r2SCAN on HSE06 geometries run on wurtzite gallium mononitride, magnesium–manganese defect pair (Mg_Ga–Mn_Ga), charge +1, spin 1, about Cs symmetry, nucleus: Ga with 4 N at 1.93 to 2.02 Å, 3.2 Å from the atom with the most spin, mean of 2 alike (remark: the isotropic part lacks core polarization; in a test radical the isotropic part was over 25% off the all-electron value) finished: isotropic hyperfine parameter a(⁶⁹Ga) = 27.8 MHz, ⁶⁹Ga anisotropic hyperfine parameter b (A∥ = a + 2b) = 2.42 MHz
PBEsol on HSE06 geometries run on monoclinic gallium sesquioxide, carbon–germanium defect pair (C_O–Ge_Ga), charge 0, spin 1/2, on the Ga site with 4 O at a mean 1.84 Å and the O site with 3 Ga at a mean 1.87 Å, about C1 symmetry, nucleus: Ga with 1 C at 1.93 Å and 5 O at 1.97 to 2.20 Å, 1.93 Å from the atom with the most spin (remark: the isotropic part lacks core polarization) finished: isotropic hyperfine parameter a(⁶⁹Ga) = -171 MHz, ⁶⁹Ga anisotropic hyperfine parameter b (A∥ = a + 2b) = 4.30 MHz
HSE06 hybrid DFT run on zinc-blende GaAs (F-43m), Pt on Ga's site, charge 0, spin 3/2, about Td symmetry, nucleus: Ga with 4 As at 2.45 to 2.46 Å, 8.01 Å from the atom with the most spin, mean of 12 alike (remark: the ground state is unsure; the isotropic part lacks core polarization) finished: isotropic hyperfine parameter a(⁶⁹Ga) = 5.27 MHz, ⁶⁹Ga anisotropic hyperfine parameter b (A∥ = a + 2b) = 0.61 MHz